WVO4 [P-421m], (100) surface, 9.4 Å film by rMS-RPBEl => work function φ 4.95 eV